Calculated properties

Formula  Case  Theory  Remark  ⁶⁷Zn quadrupolar coupling constant C_Q [MHz]
amorphous InGaZnO4 with a low mass density of 4.75 g cm⁻³  Zn atom (bonded to 4 O at 1.90 to 2.00 Å), defect-free, melt-quenched sample 3  r2SCAN with semicore states  such values missed their lab check; a learned potential made the glass  27.0